First-principles data

When P trapped at a vacancy of Mo in Mo3Al (Pm-3n) (P next to 11 Mo and 1 Al, one Al atom moved from its own site to a site of Mo, including the vacancy's formation, P taken from PH3 with release of H2, removed Mo referred to the pure element) is calculated with RPBE on rescaled r²SCAN geometries (remark: not checked against measurements), the solution energy E_sol excluding zero-point energy is 1.03 eV and the ZPE-corrected solution energy (ZPE from r2SCAN) is 0.84 eV. We ran PBEsol on r²SCAN geometries on a substitutional Ta impurity at the Si site in TiSi (Pnma, #62) (chemical-potential range limited by precipitation of the pure elements or by vacancies forming spontaneously, without other compounds as competing phases) (remark: not checked against measurements) and found that its heat of solution of bulk tantalum at the Ti-rich limit is 1.85 eV and its heat of solution of bulk tantalum at the Si-rich limit is 3.56 eV. We ran PBEsol on r²SCAN geometries on a substitutional Cd impurity at the Si site in WSi2 (I4/mmm, #139) (remark: not checked against measurements; may not be converged with the cell's size) and found that its Cd impurity formation energy, referenced to bulk Cd and bulk Si is 2.70 eV. We ran HSE06 on r²SCAN geometries on an extra Be atom in porous organosilicate glass (SiCOH) with two methyl groups to three Si (charge +1, Fermi level at mid-gap, mean over cells' lowest sites) (remark: not checked against measurements; the glass is a bond-switching model) and found that its solution energy (atomic Be reference) is -2.00 eV. We ran r2SCAN meta-GGA on Br bound to the Ir vacancy in IrSi (Pnma, #62) (Br coordinated by 6 Si and 1 Ir, vacancy formation energy included, Br referenced to Br2 gas and removed Ir to elemental Ir) (remark: not checked against measurements) and found that its solution energy E_sol excluding zero-point energy is 4.26 eV and its E_sol (with ZPE) is 4.29 eV. When S at an interstitial site in TiAlN2 (I41/amd, #141) (ground-state site, S source: H2S, by-product: H2) is calculated with PBEsol on rescaled r²SCAN geometries (remark: not checked against measurements; the small cell strains the interstitial, raising its energy), the solution energy E_sol excluding zero-point energy is 6.12 eV and the ZPE-corrected solution energy (ZPE from r2SCAN) is 6.06 eV. We ran HSE06 on r²SCAN geometries on an extra W atom in ordinary-density amorphous SiO2 built by bond switching (charge state q = +2, electron chemical potential at midgap, average over the cells' most stable sites) (remark: not checked against measurements; the glass is a bond-switching model) and found that its solution energy (atomic W reference) is -1.31 eV. We ran r2SCAN meta-GGA on Sb at an interstitial site in Mo2N (I41/amd, #141) (remark: not checked against measurements; the host's order may not be its lowest; the perfect host can distort, which makes this less sure; the ideal crystal is unstable in this method) and found that its heat of solution of Sb from bulk antimony is 7.39 eV.